| formula | system | theory | remark | result |
|---|---|---|---|---|
| β-Si3N4(0001) with 6.0 NH2 and 6.0 NH per nm² | etch step (*N)GeF3 + HF(g) → *NH + GeF4(g) (HF breaking the last Ge-N back bond; once the site has reacted with 2 HF; Ge in place of the reacting Si atom; the site also has a dative bond to *NH; the site also has a dative bond to *NH2), 1.50 nm² cell | transition-state theory on HSE06-D3(BJ)//r²SCAN+rVV10 with a ωB97M-V cluster correction | r2SCAN+rVV10 missed its lab check on barriers; a higher saddle may lie on the way; other bonds change too; the reference surface relaxed to a lower form | common logarithm of the rate in s⁻¹ per empty site for crossing the barrier from the gas at 1 Torr and 25 °C -13.2; common logarithm of the rate in s⁻¹ per empty site for crossing the barrier from the gas at 1 Torr and 250 °C -6.0; common logarithm of the rate in s⁻¹ per empty site for crossing the barrier from the gas at 1 Torr and 600 °C -2.0; log₁₀ of the surface reaction rate constant k (s⁻¹) from the adsorbed state at 25 °C -12.7; log₁₀ of the surface reaction rate constant k (s⁻¹) from the adsorbed state at 250 °C -1.3; log₁₀ of the surface reaction rate constant k (s⁻¹) from the adsorbed state at 600 °C 4.9 |
| bare GaP(110) | etch step *GaCl2 + HCl(g) → *GaCl2-Cl + H (on 1 P), where Cl is shared with Ga (HCl splitting its H-Cl bond; once the site has reacted with 2 HCl), 1.25 nm² cell | transition-state theory on HSE06-D3(BJ)//r²SCAN+rVV10 | not checked against measurements | log10 of the pseudo-first-order rate constant in s⁻¹ per free site, from the gas at 1 Torr and 600 °C 4.4; log10 k (k in s⁻¹) at 25 °C, starting from an intermediate -10.1; log10 k (k in s⁻¹) at 250 °C, starting from an intermediate -0.3; log10 k (k in s⁻¹) at 600 °C, starting from an intermediate 5.0 |
| hydroxylated α-Al2O3(0001) surface bearing 15.3 bridging OH per nm² | reaction O-H* + Ge2H6 → O-GeH3* + GeH4 (first ligand exchange; GeH3 = germyl), 1.37 nm² cell | transition-state theory on rev-vdW-DF2//r²SCAN+rVV10 | r2SCAN+rVV10 missed its lab check on barriers | log_10 r for barrier crossing from the gas phase (r in s⁻¹ per unoccupied site, p = 1 Torr, T = 100 °C) -16.0; log_10 r for barrier crossing from the gas phase (r in s⁻¹ per unoccupied site, p = 1 Torr, T = 200 °C) -12.3; log_10 r for barrier crossing from the gas phase (r in s⁻¹ per unoccupied site, p = 1 Torr, T = 300 °C) -9.9; log_10 r for barrier crossing from the gas phase (r in s⁻¹ per unoccupied site, p = 1 Torr, T = 400 °C) -8.2; log10 k for the surface reaction of the adsorbed reactant (k in s⁻¹, 100 °C) -9.2; log10 k for the surface reaction of the adsorbed reactant (k in s⁻¹, 200 °C) -4.7 |
| SiO2(101) (α-cristobalite, 4.9 single silanols/nm²) | reaction O-SiHCl(OH)* + H2O → O-SiH(OH)2* + HCl (co-reactant's ligand exchange; following O-H* + SiHCl3 → O-SiHCl2* + HCl and then O-SiHCl2* + H2O → O-SiHCl(OH)* + HCl; the grafted Si is bonded to one O of the surface), 1.63 nm² cell | transition-state theory on r²SCAN+rVV10 | this method missed its lab check on barriers; a higher saddle may lie on the way | log_10 r for barrier crossing from the gas phase (r in s⁻¹ per unoccupied site, p = 1 Torr, T = 100 °C) -3.6; log_10 r for barrier crossing from the gas phase (r in s⁻¹ per unoccupied site, p = 1 Torr, T = 200 °C) -2.6; log_10 r for barrier crossing from the gas phase (r in s⁻¹ per unoccupied site, p = 1 Torr, T = 300 °C) -2.0; log_10 r for barrier crossing from the gas phase (r in s⁻¹ per unoccupied site, p = 1 Torr, T = 400 °C) -1.5; log10 k for the surface reaction of the adsorbed reactant (k in s⁻¹, 100 °C) -2.2; log10 k for the surface reaction of the adsorbed reactant (k in s⁻¹, 200 °C) 0.7 |
| otherwise H-passivated C(110) diamond surface | reaction H(g) + CH3* → CH2* + H2(g) (abstraction by a radical) at a surface C atom, a neighbouring C bears H, 1.07 nm² cell | transition-state theory on ωB97M-V//r²SCAN+rVV10 with a CCSD(T) cluster correction | r2SCAN+rVV10 missed its lab check on barriers | lg(r/s⁻¹) per free surface site, gas → TS, 1 Torr, 700 °C 3.3; lg(r/s⁻¹) per free surface site, gas → TS, 1 Torr, 900 °C 3.6; lg(r/s⁻¹) per free surface site, gas → TS, 1 Torr, 1100 °C 3.8 |
| YF3(010) slab | ligand transfer F* + TiCl4 → Cl* + TiFCl3, which hands Cl to a top Y atom (originally bonded to 8 F), 1.66 nm² cell | transition-state theory on ωB97M-V//r²SCAN+rVV10 | r2SCAN+rVV10 missed its lab check on barriers; a higher saddle may lie on the way; a lower path may exist; the products lie above the transition state; the saddle may be that of another motion | log10 of the pseudo-first-order rate constant in s⁻¹ per free site, from the gas at 1 Torr and 250 °C 4.0; log10 of the pseudo-first-order rate constant in s⁻¹ per free site, from the gas at 1 Torr and 350 °C 3.5; log10 k (k in s⁻¹) at 150 °C, starting from the adsorbed state 4.8; log10 k (k in s⁻¹) at 250 °C, starting from the adsorbed state 6.3; log10 k (k in s⁻¹) at 350 °C, starting from the adsorbed state 7.3 |
| amorphous HfF4 | ligand transfer F* + HI → I* + HF, which hands I to a top Hf atom (originally bonded to 6 F), 1.39 nm² cell | transition-state theory on rev-vdW-DF2//r²SCAN+rVV10 | r2SCAN+rVV10 missed its lab check on barriers; one site of one small amorphous model; the products lie above the transition state | log10 of the pseudo-first-order rate constant in s⁻¹ per free site, from the gas at 1 Torr and 150 °C -0.8; log10 of the pseudo-first-order rate constant in s⁻¹ per free site, from the gas at 1 Torr and 250 °C -0.3; log10 of the pseudo-first-order rate constant in s⁻¹ per free site, from the gas at 1 Torr and 350 °C 0.1; log10 k (k in s⁻¹) at 150 °C, starting from the adsorbed state 6.3; log10 k (k in s⁻¹) at 250 °C, starting from the adsorbed state 7.5; log10 k (k in s⁻¹) at 350 °C, starting from the adsorbed state 8.3 |
| fluorinated (-111) facet of m-ZrO2 carrying 18.0 F per square nanometre | ligand transfer F* + Ga(CH3)3 → CH3* + GaF(CH3)2, which hands CH3 to a top Zr atom (originally bonded to 5 F and 3 O), 1.33 nm² cell | transition-state theory on r²SCAN+rVV10 | this method missed its lab check on barriers; a lower path may exist; the products lie above the transition state; the starting site has a lower form; the surface is metastable, as it has a lower form | log10 of the pseudo-first-order rate constant in s⁻¹ per free site, from the gas at 1 Torr and 150 °C -2.1; log10 of the pseudo-first-order rate constant in s⁻¹ per free site, from the gas at 1 Torr and 250 °C -1.8; log10 of the pseudo-first-order rate constant in s⁻¹ per free site, from the gas at 1 Torr and 350 °C -1.5; log10 k (k in s⁻¹) at 150 °C, starting from the adsorbed state 3.9; log10 k (k in s⁻¹) at 250 °C, starting from the adsorbed state 5.3; log10 k (k in s⁻¹) at 350 °C, starting from the adsorbed state 6.3 |